{"compound": "heterostructure of SiO₂ on 4H-SiC with (11̄00) substrate orientation", "system": "C atom (bonded to 1 C at 1.56 Å and 3 Si at 1.90 to 1.95 Å; bonded to the added C; 1.1 Å into the 4H-SiC from the interface) at interstitial C (charge -1; spin moment 1 μB; 0.9 Å into the 4H-SiC from the interface) in a stack", "method": "HSE06", "remark": "one small model of the interface; includes a wider rearrangement of the stack; atoms move off their sites", "C IAO charge (ground state) [e]": -0.76}